{"compound": "cubic NiSi (nickel monosilicide)", "space_group": "Fm-3m, #225", "method": "PBE", "remark": "doubtful: it includes the strain energy of another functional's geometry", "formation energy [eV per atom]": 0.03, "experiment": "NiSi (Pnma): formation enthalpy = -85.3 kJ/mol (298 K)"}
{"compound": "trigonal PbSi3C2Ge2", "space_group": "P3m1, #156", "method": "vdW-DF-cx", "formation energy [eV per atom]": 0.21}
{"compound": "tetragonal TiO2 (titanium dioxide)", "space_group": "P42/nmc, #137", "method": "PBEsol", "formation energy [eV per atom]": -3.05, "experiment": "TiO2 (phase not stated): formation enthalpy = -939.7 kJ/mol (298.15 K)"}
{"compound": "RuNbS4", "space_group": "P-6m2", "method": "PET-OMat-S (machine-learned potential)", "remark": "doubtful: it includes the strain energy of another functional's geometry", "formation energy [eV per atom]": -0.58}
{"compound": "LiRu3Si2", "space_group": "P6/mmm", "method": "r2SCAN", "remark": "doubtful: it includes the strain energy of another functional's geometry", "formation energy [eV per atom]": -0.09}
{"compound": "tetragonal FeCo4Ni3", "space_group": "P-4m2, #115", "method": "MACE-MPA-0 (machine-learned potential)", "formation energy [eV per atom]": -0.01}
{"compound": "LiMg", "space_group": "P-6m2", "method": "PBE", "formation energy [eV per atom]": -0.03}
{"compound": "In2S2Se", "space_group": "P-3m1", "method": "PBE+D3(BJ)", "formation energy [eV per atom]": -0.36}
{"compound": "tetragonal Cd2Co3Ni3C2", "space_group": "P-4m2, #115", "method": "RPBE", "formation energy [eV per atom]": 0.07}
{"compound": "hexagonal Ru2SnSi", "space_group": "P-6m2, #187", "method": "PBEsol", "formation energy [eV per atom]": 0.00}
{"compound": "rhombohedral Co2Ni2Cu", "space_group": "R3m, #160", "method": "r2SCAN", "remark": "doubtful: it includes the strain energy of another functional's geometry", "formation energy [eV per atom]": 0.06}
{"compound": "trigonal IrRhAl", "space_group": "P3m1, #156", "method": "MACE-MPA-0 (machine-learned potential)", "formation energy [eV per atom]": -0.47}